Calculated properties

Formula & Symmetry & Functional & Result & experiment \\
\hline
Au₅CdAl₂ & Immm & r2SCAN & charge-current spin polarization Pj (majority spin positive) 0.00 %; min. plasma freq. over all directions 6.35 eV; maximum directional plasma frequency ωp,max 7.05 eV; resistivity–mean free path product 11.8 10⁻¹⁶ Ω m²; ρλ along the best axis 10.6 10⁻¹⁶ Ω m²; ρ × λ (worst-case axis) 13.8 10⁻¹⁶ Ω m² & - \\
NiZn5 & P-62m & r²SCAN+rVV10, with independent particles & k_film(365 nm) 3.55; real part of the film's complex refractive index at 365 nm 2.04 & - \\
tetradymite-type Bi₂Te₂Se & - & perturbation theory (r²SCAN) & AMSET input high-frequency relative permittivity 19.0 & - \\
NdIr₂B₂ & Fddd & r2SCAN & cell volume per atom 15.0 Å3/atom & - \\
Be₂SnGeAs₄ & I-4 & r2SCAN & cell volume per atom 21.0 Å3/atom & - \\
Nb₂As₄O₁₁ & P-1 & Meep, on r²SCAN with the gap of HSE06 & metalens zone efficiency at 532 nm 35.1 % & - \\
Ag₃PSe₄ & I-42m & r²SCAN+rVV10 & total magnetic moment per atom 0.00 Bohr magnetons per atom & - \\
LiMn₂Al₈ & P2₁/c & r2SCAN & largest atomic magnetic moment 2.75 Bohr magnetons; magnetization 0.00 T; spin polarization ratio at the Fermi energy (absolute value) 0.00 %; FM stabilisation energy against the most favourable competing order -13 meV per magnetic atom & - \\
CaAs₂P & P-1 & r2SCAN & total magnetic moment per atom 0.00 Bohr magnetons per atom & - \\
YMoB₄ & Pbam & HSE06 & theoretical minimum direct energy gap 0.64 eV & band gap = 0.28 eV (resistivity vs temperature) \\
magnesium telluride & F-43m & r2SCAN & energy separation to the next conduction band at the CBM 2.93 eV; smallest energy separation to the next band among states near the valence band maximum 0.00 eV; hole effective mass in the lightest direction 0.98 mₑ; largest principal effective mass of holes 0.98 mₑ; depth of the highest opposite-spin valence state below the valence band maximum 0.00 eV; energy separation between the highest and second-highest valence bands at the VBM k-point 0.00 eV & - \\
(111) SrIrAs₂ surface & Cmcm & r2SCAN & surface formation energy 0.74 J/m^2 & - \\